| formula | space group | method | remark | formation energy referenced to the Cmme phases of CsMgCuSe2 and CsMgAgSe2 [meV atom⁻¹] |
|---|---|---|---|---|
| Cs2Mg2CuAgSe4 | C2/m | DFT (LDA) | doubtful: the cell and its end members may not have kept one structure | -0.884 |